Computed values

thorium chromium sulfide (ThCrS<sub>3</sub>) (space group Pnma), (001) surface, 11.7 Å thin film | TM (remark: not the ground state) | electron affinity: 4.08 eV
UB2O6 (space group C2/c), sheet, 2 layers | PBEsol+U+D4 | electron affinity: 4.23 eV
CsBrF6 (space group R-3m), (11-20) surface, 11.5 Å film | DFT (PBEsol) | electron affinity: 4.42 eV
sodium iridium sulfide (NaIrS<sub>2</sub>) (space group P-3m1), (10-10) surface, 12.6 Å thin film | DFT (PBEsol) | electron affinity: 4.21 eV
InAlSe2 (space group C2/c), (001) surface, 9.8 Å film | r2SCAN+rVV10 | electron affinity: 3.62 eV
ZrTiS2Se2 (space group P2/m), sheet, 2 layers | mBEEF | electron affinity: 5.87 eV
gallium aluminum nitride (Ga<sub>2</sub>Al<sub>3</sub>N<sub>5</sub>) (space group C2/m), (001) surface, 9.2 Å thin film | DFT (PBEsol) | electron affinity: 3.18 eV
In<sub>2</sub>Ga<sub>2</sub>Se<sub>3</sub>Te (space group Pm), ultrathin sheet, thickness of 3 layers | HISS (remark: doubtful) | electron affinity: 4.68 eV
strontium ruthenium hydride (Sr<sub>2</sub>RuH<sub>6</sub>) (space group Fm-3m), (110) surface, 10.6 Å thin film | DFT-LDA | electron affinity: 2.02 eV
Ga2O3 (space group Pbcn), (010) surface, 10.0 Å film | HSE06 hybrid DFT | electron affinity: 5.00 eV [expt.: Ga2O3 (C2/m): electron affinity = 4 eV]
francium nickel chloride (Fr<sub>2</sub>NiCl<sub>6</sub>) (space group Fm-3m), (110) surface, 10.9 Å thin film | DFT (PBEsol) | electron affinity: 5.91 eV
AgGaP<sub>2</sub>Se<sub>6</sub> (space group P-31c), ultrathin sheet, 1L nanosheet | HSE12 | electron affinity: 4.04 eV
K2NiF6 (space group Fm-3m), (111) surface, 14.0 Å film | DFT-LDA | electron affinity: 6.02 eV
CsPO2H2 (space group Pnma), (001) surface, 11.9 Å film | v2-sregTM | electron affinity: 0.54 eV
monoclinic wolframite-type CuWO<sub>4</sub>, (001) surface, 5.0 Å thin film | DFT (PBEsol) (remark: not the ground state) | electron affinity: 6.93 eV
Ga5PAs4 (space group I-4m2), (100) surface, 6.0 Å film | WC | electron affinity: 4.78 eV
potassium bismuth selenide (KBiSe<sub>2</sub>) (space group R3m), (11-20) surface, 8.4 Å thin film | r2SCAN meta-GGA | electron affinity: 2.54 eV
Cs<sub>2</sub>SeF<sub>4</sub>Cl<sub>2</sub> (space group I4/m), (101) surface, 11.6 Å thin film | HISS+SOC | electron affinity: 2.72 eV
zinc antimonide (Zn<sub>3</sub>Sb<sub>2</sub>) (space group P-1), (100) surface, 16.9 Å thin film | DFT (PBEsol) | electron affinity: 4.12 eV
GeP (space group R-3m), sheet, 2 layers | DFT-LDA | electron affinity: 4.71 eV
hafnium titanium selenide (Hf<sub>2</sub>TiSe<sub>6</sub>) (space group P-31m), ultrathin sheet, thickness of 2 layers | MS1 | electron affinity: 5.15 eV
sodium actinium telluride (NaAcTe<sub>2</sub>), (11-20)-oriented slab, ~9 Å thick ({110} of the parent cubic lattice) | HSEsol | electron affinity: 2.62 eV
ZrPtSe<sub>2</sub>Te<sub>2</sub> (space group Cm), ultrathin sheet, 1L nanosheet | rev-vdW-DF2 (remark: doubtful) | electron affinity: 4.86 eV
gallium aluminum selenide (GaAlSe<sub>3</sub>), neutral vacant selenium site (next to 2 Al and 1 Ga) in a sheet, supercell size: 60 atoms | r2SCAN meta-GGA (remark: doubtful) | electron affinity: 4.00 eV
ullmannite-type IrBiTe, (001) surface, 6.5 Å thin film | DFT (PBEsol) | electron affinity: 4.32 eV
Ba2OsH6 (space group Fm-3m), (111) surface, 18.4 Å film | N12-SX | electron affinity: 1.09 eV
TlCdSbCl<sub>6</sub> (space group P312), (11-20) surface, 13.7 Å thin film | SCAN | electron affinity: 3.36 eV
KIO2F2 (space group Pca21), (100) surface, 4.1 Å film | HSE06 hybrid DFT | electron affinity: 2.12 eV
AlBAs<sub>2</sub> (space group R3m), (11-20) surface, 9.2 Å thin film | r2SCAN meta-GGA | electron affinity: 4.45 eV
α-quartz SiO<sub>2</sub>, (0001) surface, 5.5 Å thin film | r2SCAN meta-GGA | electron affinity: 4.38 eV [expt.: SiO2 (phase not stated): electron affinity = 0.9 eV]
LiZrRhPb (space group F-43m), (110) surface, 9.2 Å film | r2SCAN+SOC | electron affinity: 2.98 eV
Cr2InCl6 (space group P-31m), (11-20) surface, 12.4 Å film | HSE06 hybrid DFT | electron affinity: 5.42 eV